Simulation summary

r²SCAN+rVV10 gives vacancy-compensated Tb-doped ZrO2 in the antipolar Pbca structure, 6.25% Tb on cation sites, 1.56% V_O on O sites (stress-free, one quasi-random Zr30Tb2O63 cell) an effective coordination number of Tb of 6.4, a mean bond length of Tb of 2.281 Å, an effective coordination number of Zr of 6.7, a mean bond length of Zr of 2.147 Å, an effective coordination number of O of 3.4 and a mean bond length of O of 2.151 Å.